Within r2SCAN, AlAsO4 (space group Cmmm) (at 600 K) is found to have a lattice thermal conductivity within one 100 nm grain (a) of 14 W/(m K), a lattice thermal conductivity within one 100 nm grain (b) of 7.4 W/(m K) and a lattice thermal conductivity within one 100 nm grain (c) of 22 W/(m K).
Within r2SCAN, Sr3MnN3 (space group Cmcm) (at 600 K) is found to have a lattice thermal conductivity within one 100 nm grain (a) of 1.5 W/(m K), a lattice thermal conductivity within one 100 nm grain (b) of 1.5 W/(m K) and a lattice thermal conductivity within one 100 nm grain (c) of 1.7 W/(m K).
Within r2SCAN, Sc6PtO12 (space group R-3) (at 300 K) is found to have a lattice thermal conductivity within one 100 nm grain (a) of 3.2 W/(m K), a lattice thermal conductivity within one 100 nm grain (b) of 3.2 W/(m K) and a lattice thermal conductivity within one 100 nm grain (c) of 3.6 W/(m K).
Within r2SCAN, TaCa3N3 (space group Cmcm) (at 600 K) is found to have a lattice thermal conductivity within one 100 nm grain (a) of 2.0 W/(m K), a lattice thermal conductivity within one 100 nm grain (b) of 2.1 W/(m K) and a lattice thermal conductivity within one 100 nm grain (c) of 2.4 W/(m K).
In3Y2LaTe6 (space group C2/m) (at 300 K) was studied in r²SCAN+rVV10, where its lattice thermal conductivity within one 100 nm grain (a) equals 0.92 W/(m K), its lattice thermal conductivity within one 100 nm grain (b) equals 0.85 W/(m K) and its lattice thermal conductivity within one 100 nm grain (c) equals 0.70 W/(m K).
Within r2SCAN, Ca2P2O7·2H2O (space group P-1) (at 300 K) is found to have a lattice thermal conductivity within one 100 nm grain (a) of 2.3 W/(m K), a lattice thermal conductivity within one 100 nm grain (b) of 1.7 W/(m K) and a lattice thermal conductivity within one 100 nm grain (c) of 1.8 W/(m K).
hexagonal Y2O3 (space group P-3m1) (at 300 K) was studied in r2SCAN, where its lattice thermal conductivity within one 100 nm grain (a) equals 4.7 W/(m K), its lattice thermal conductivity within one 100 nm grain (b) equals 4.7 W/(m K) and its lattice thermal conductivity within one 100 nm grain (c) equals 4.3 W/(m K).
Within r2SCAN, B2CS (space group I-42d) (at 600 K) is found to have a lattice thermal conductivity within one 100 nm grain (a) of 34 W/(m K), a lattice thermal conductivity within one 100 nm grain (b) of 34 W/(m K) and a lattice thermal conductivity within one 100 nm grain (c) of 33 W/(m K).
Within r2SCAN, Ba4O3F2 (space group C2/m) (at 300 K) is found to have a lattice thermal conductivity within one 100 nm grain (a) of 1.1 W/(m K), a lattice thermal conductivity within one 100 nm grain (b) of 1.8 W/(m K) and a lattice thermal conductivity within one 100 nm grain (c) of 1.1 W/(m K).
Within r²SCAN+rVV10, Tb6OsI10 (space group P-1) (at 300 K) is found to have a lattice thermal conductivity within one 100 nm grain (a) of 0.65 W/(m K), a lattice thermal conductivity within one 100 nm grain (b) of 0.52 W/(m K) and a lattice thermal conductivity within one 100 nm grain (c) of 0.49 W/(m K).
Within r²SCAN+rVV10, BiYRb2Se4 (space group P2/m) (at 300 K) is found to have a lattice thermal conductivity within one 100 nm grain (a) of 1.5 W/(m K), a lattice thermal conductivity within one 100 nm grain (b) of 1.9 W/(m K) and a lattice thermal conductivity within one 100 nm grain (c) of 1.1 W/(m K).
Bi2TbO4Br (space group P4/mmm) (at 300 K) was studied in r2SCAN, where its lattice thermal conductivity within one 100 nm grain (a) equals 7.0 W/(m K), its lattice thermal conductivity within one 100 nm grain (b) equals 7.0 W/(m K) and its lattice thermal conductivity within one 100 nm grain (c) equals 0.84 W/(m K).
BaAlF5 (space group P212121) (at 300 K) was studied in r2SCAN, where its lattice thermal conductivity within one 100 nm grain (a) equals 1.7 W/(m K), its lattice thermal conductivity within one 100 nm grain (b) equals 1.3 W/(m K) and its lattice thermal conductivity within one 100 nm grain (c) equals 1.2 W/(m K).
Sr5P8 (space group C2/m) (at 600 K) was studied in r²SCAN+rVV10, where its lattice thermal conductivity within one 100 nm grain (a) equals 1.2 W/(m K), its lattice thermal conductivity within one 100 nm grain (b) equals 1.1 W/(m K) and its lattice thermal conductivity within one 100 nm grain (c) equals 1.2 W/(m K).
SrBaAs2 (space group P-62m) (at 300 K) was studied in r²SCAN+rVV10, where its lattice thermal conductivity within one 100 nm grain (a) equals 2.1 W/(m K), its lattice thermal conductivity within one 100 nm grain (b) equals 2.1 W/(m K) and its lattice thermal conductivity within one 100 nm grain (c) equals 2.5 W/(m K).
orthorhombic SiP (at 300 K) was studied in r²SCAN+rVV10, where its lattice thermal conductivity within one 100 nm grain (a) equals 34 W/(m K), its lattice thermal conductivity within one 100 nm grain (b) equals 8.2 W/(m K) and its lattice thermal conductivity within one 100 nm grain (c) equals 0.89 W/(m K).
SrLaMgRuO6 (space group Pc) (at 300 K) was studied in r2SCAN, where its lattice thermal conductivity within one 100 nm grain (a) equals 2.4 W/(m K), its lattice thermal conductivity within one 100 nm grain (b) equals 2.2 W/(m K) and its lattice thermal conductivity within one 100 nm grain (c) equals 2.4 W/(m K).
Ga4CdSb4Se (space group R3m) (at 300 K) was studied in r²SCAN+rVV10, where its lattice thermal conductivity within one 100 nm grain (a) equals 6.3 W/(m K), its lattice thermal conductivity within one 100 nm grain (b) equals 6.3 W/(m K) and its lattice thermal conductivity within one 100 nm grain (c) equals 2.5 W/(m K).
Within r2SCAN, green phase CuHo2BaO5 (at 300 K) is found to have a lattice thermal conductivity within one 100 nm grain (a) of 2.9 W/(m K), a lattice thermal conductivity within one 100 nm grain (b) of 3.4 W/(m K) and a lattice thermal conductivity within one 100 nm grain (c) of 2.5 W/(m K).
Within r²SCAN+rVV10, SrIn2Se4 (space group Cccm) (at 600 K) is found to have a lattice thermal conductivity within one 100 nm grain (a) of 1.1 W/(m K), a lattice thermal conductivity within one 100 nm grain (b) of 0.60 W/(m K) and a lattice thermal conductivity within one 100 nm grain (c) of 0.62 W/(m K).
VHfBr6 (space group P-31m) (at 600 K) was studied in r²SCAN+U+rVV10, where its lattice thermal conductivity within one 100 nm grain (a) equals 0.26 W/(m K), its lattice thermal conductivity within one 100 nm grain (b) equals 0.26 W/(m K) and its lattice thermal conductivity within one 100 nm grain (c) equals 2.3 W/(m K).
Within r2SCAN, Pt2MgAgO6 (space group Cmmm) (at 600 K) is found to have a lattice thermal conductivity within one 100 nm grain (a) of 4.6 W/(m K), a lattice thermal conductivity within one 100 nm grain (b) of 3.6 W/(m K) and a lattice thermal conductivity within one 100 nm grain (c) of 9.0 W/(m K).
YRbTe2 (space group P63/mmc) (at 600 K) was studied in r²SCAN+rVV10, where its lattice thermal conductivity within one 100 nm grain (a) equals 1.2 W/(m K), its lattice thermal conductivity within one 100 nm grain (b) equals 1.2 W/(m K) and its lattice thermal conductivity within one 100 nm grain (c) equals 0.85 W/(m K).
Within r2SCAN, Mg2Si2AsP3 (space group C2) (at 300 K) is found to have a lattice thermal conductivity within one 100 nm grain (a) of 7.8 W/(m K), a lattice thermal conductivity within one 100 nm grain (b) of 7.8 W/(m K) and a lattice thermal conductivity within one 100 nm grain (c) of 8.7 W/(m K).